DFT results

compound  space group  system  theory  remark  result
Br$_3$I$_3$P$_2$  #174  P = 3 GPa  SCAN+rVV10  -  electronic density of states near the Fermi level (within about 0.2 eV) 0.907 states/eV per atom
Ni2AuZn  I4/mmm  -2.25% biaxial strain in the (001) plane, other dimensions held  r2SCAN-L  doubtful: the average over energy may be far from the value at the Fermi level itself, and can even change the other way  electronic density of states near the Fermi level (within about 0.2 eV) 0.844 states/eV per atom
TaTiPtSe6  Cm  -  r2SCAN+rVV10  -  electronic density of states near the Fermi level (within about 0.2 eV) 0.514 states/eV per atom
AgSb  #63  -  optPBE-vdW  -  electronic density of states near the Fermi level (within about 0.2 eV) 0.489 states/eV per atom; mean Fermi velocity ⟨v$_F$⟩ 9.006 10⁵ m/s
Cu$_2$RuSc$_4$Zn  #166  -  TM  -  electronic density of states near the Fermi level (within about 0.2 eV) 0.679 states/eV per atom
Y3PdCd2  P4/mmm  -  WC  -  electronic density of states near the Fermi level (within about 0.2 eV) 0.794 states/eV per atom
C$_3$Nb$_2$Ta$_2$Ti$_2$  #12  +0.75% (001) biaxial strain  PBEsol  -  electronic density of states near the Fermi level (within about 0.2 eV) 0.502 states/eV per atom; total energy per atom referenced to zero strain 1.891 meV/atom; half-trace of the in-plane stress tensor (compression negative) 2.984 GPa
GeSSe$_3$W  #6  -  LDA  -  electronic density of states near the Fermi level (within about 0.2 eV) 0.238 states/eV per atom